We ran r²SCAN shifted to the HSE06 gap on F1 Na5 O16 Pr4 Si4 (I-4) (remark: 4f levels left out) and found that its optical absorption edge at 1 μm⁻¹ (direct transitions only) is 6.62 eV, its computed onset energy in excess of the band gap E_g is 0.38 eV, its optical absorption edge at 10 μm⁻¹ (direct transitions only) is 7.32 eV, its direct absorption coefficient at 589 nm is 0.00 per μm and its ideal solar cell efficiency η (thickness L = 0.5 μm, direct absorption) is 0.0 %.

We ran r²SCAN+U shifted to the HSE06 gap on Co1 Ge1 La2 O6 (R-3) and found that its optical absorption edge at 1 μm⁻¹ (direct transitions only) is 4.91 eV, its computed onset energy in excess of the band gap E_g is 0.59 eV, its optical absorption edge at 10 μm⁻¹ (direct transitions only) is 5.53 eV, its direct absorption coefficient at 589 nm is 0.00 per μm and its ideal solar cell efficiency η (thickness L = 0.5 μm, direct absorption) is 0.0 %.

When K1 Nd1 Se4 Si1 (P21) is calculated with r²SCAN+rVV10 shifted to the HSE06 gap (remark: 4f levels left out), the optical absorption edge at 1 μm⁻¹ (direct transitions only) is 3.22 eV, the computed onset energy in excess of the band gap E_g is 0.27 eV, the optical absorption edge at 10 μm⁻¹ (direct transitions only) is 3.69 eV, the direct absorption coefficient at 589 nm is 0.00 per μm and the ideal solar cell efficiency η (thickness L = 0.5 μm, direct absorption) is 2.6 %.

We ran r²SCAN+U+rVV10 shifted to the HSE06 gap on Br3 Fe1 Tl1 (Pnma) and found that its optical absorption edge at 1 μm⁻¹ (direct transitions only) is 3.92 eV, its computed onset energy in excess of the band gap E_g is 0.61 eV, its optical absorption edge at 10 μm⁻¹ (direct transitions only) is 4.10 eV, its direct absorption coefficient at 589 nm is 0.00 per μm and its ideal solar cell efficiency η (thickness L = 0.5 μm, direct absorption) is 0.2 %.

We ran r²SCAN+rVV10 shifted to the HSE06 gap on Al1 Cl6 Mg1 Rb1 (P-31c) and found that its optical absorption edge at 1 μm⁻¹ (direct transitions only) is 6.62 eV, its computed onset energy in excess of the band gap E_g is 0.09 eV, its optical absorption edge at 10 μm⁻¹ (direct transitions only) is 7.16 eV, its direct absorption coefficient at 589 nm is 0.00 per μm and its ideal solar cell efficiency η (thickness L = 0.5 μm, direct absorption) is 0.0 %.

We ran r²SCAN+U shifted to the HSE06 gap on Bi1 Cr1 F8 Na2 (Cmmm) and found that its optical absorption edge at 1 μm⁻¹ (direct transitions only) is 5.21 eV, its computed onset energy in excess of the band gap E_g is 0.72 eV, its optical absorption edge at 10 μm⁻¹ (direct transitions only) is 6.98 eV, its direct absorption coefficient at 589 nm is 0.00 per μm and its ideal solar cell efficiency η (thickness L = 0.5 μm, direct absorption) is 0.0 %.

When TlY(CO3)2 (C2/c) is calculated with r²SCAN shifted to the HSE06 gap, the optical absorption edge at 1 μm⁻¹ (direct transitions only) is 6.09 eV, the computed onset energy in excess of the band gap E_g is 0.38 eV, the optical absorption edge at 10 μm⁻¹ (direct transitions only) is 6.27 eV, the direct absorption coefficient at 589 nm is 0.00 per μm and the ideal solar cell efficiency η (thickness L = 0.5 μm, direct absorption) is 0.0 %.

When Ca1 K2 O7 Ta2 (I4/mmm) is calculated with r²SCAN shifted to the HSE06 gap, the optical absorption edge at 1 μm⁻¹ (direct transitions only) is 4.83 eV, the computed onset energy in excess of the band gap E_g is 1.23 eV, the optical absorption edge at 10 μm⁻¹ (direct transitions only) is 5.47 eV, the direct absorption coefficient at 589 nm is 0.00 per μm and the ideal solar cell efficiency η (thickness L = 0.5 μm, direct absorption) is 0.0 %.

When H3 Li1 Zn1 (P21/m) is calculated with r²SCAN+rVV10 shifted to the HSE06 gap, the optical absorption edge at 1 μm⁻¹ (direct transitions only) is 4.57 eV, the computed onset energy in excess of the band gap E_g is 0.03 eV, the optical absorption edge at 10 μm⁻¹ (direct transitions only) is 5.27 eV, the direct absorption coefficient at 589 nm is 0.00 per μm and the ideal solar cell efficiency η (thickness L = 0.5 μm, direct absorption) is 0.0 %.

We ran r²SCAN+rVV10 shifted to the HSE06 gap on CH4AgClN2S (Pbca) and found that its optical absorption edge at 1 μm⁻¹ (direct transitions only) is 4.04 eV, its computed onset energy in excess of the band gap E_g is 0.08 eV, its optical absorption edge at 10 μm⁻¹ (direct transitions only) is 4.35 eV, its direct absorption coefficient at 589 nm is 0.00 per μm and its ideal solar cell efficiency η (thickness L = 0.5 μm, direct absorption) is 0.0 %.

When K1 N2 O6 Rb1 (C2/c) is calculated with r²SCAN shifted to the HSE06 gap, the optical absorption edge at 1 μm⁻¹ (direct transitions only) is 6.47 eV, the computed onset energy in excess of the band gap E_g is 1.31 eV, the optical absorption edge at 10 μm⁻¹ (direct transitions only) is 6.58 eV, the direct absorption coefficient at 589 nm is 0.00 per μm and the ideal solar cell efficiency η (thickness L = 0.5 μm, direct absorption) is 0.0 %.

When B2 Bi4 O9 (P21/c) is calculated with r²SCAN shifted to the HSE06 gap + spin-orbit coupling, the optical absorption edge at 1 μm⁻¹ (direct transitions only) is 3.73 eV, the computed onset energy in excess of the band gap E_g is 0.18 eV, the optical absorption edge at 10 μm⁻¹ (direct transitions only) is 4.04 eV, the direct absorption coefficient at 589 nm is 0.00 per μm and the ideal solar cell efficiency η (thickness L = 0.5 μm, direct absorption) is 0.6 %.